Computed values

[DFT (r2SCAN)] amorphous InGaZnO₄, O atom (bonded to 1 In, 1 Ga and 1 Zn; 3.66 Å from the defect) at an O vacancy (charge 0; the missing O was bonded to 2 Ga and 2 Zn; nearest metals Ga at 1.4 Å, Zn at 1.6 Å, Zn at 2.3 Å, Ga at 2.4 Å and Zn at 3.5 Å) (remark: not checked against measurements; a learned potential made the glass; with the core hole its sign may differ): initial-state O 1s core-level shift (CLS) from the mean O binding energy in the defect-free film = 0.08 eV, O 1s binding energy shift in the initial-state approximation, relative to the same atom without the defect = -0.01 eV